Simulation summary

rhombohedral BiSb₃S₂Te₄ in R3m, +2.4% biaxial strain in the (001) plane | PBE+D3(BJ) | relative change in the (001) interplanar spacing -2.755 %
tetragonal ordered In₀.₅Al₀.₅Sb in P-4m2, -2.25% biaxial strain in the (001) plane | PBEsol | relative change in the (001) interplanar spacing 2.378 %
tetragonal ordered Sn₀.₅Ge₀.₅Pb₃ in P-42m, +1.5% biaxial strain in the (001) plane | r2SCAN | relative change in the (001) interplanar spacing -1.945 %
tetragonal Ba₄BiSb in I4mm, -1.6% biaxial strain in the (001) plane | PBE | relative change in the (001) interplanar spacing 0.755 %
tetragonal BaCaTi₂O₆ in P4/mmm, -1.5% biaxial strain in the (001) plane | PBEsol | relative change in the (001) interplanar spacing 0.980 %
tetragonal CoNi₄Si₁₀ in I4/mmm, +1% biaxial strain in the (001) plane | PBE | relative change in the (001) interplanar spacing -1.403 %
tetragonal ordered Ga₀.₄Al₀.₆As in I-4m2, -0.8% biaxial strain in the (001) plane | PBE | relative change in the (001) interplanar spacing 0.721 %
tetragonal NaSr₂LaTi₄O₁₂ in P-42m, +0.8% biaxial strain in the (001) plane | PBE | relative change in the (001) interplanar spacing -0.552 %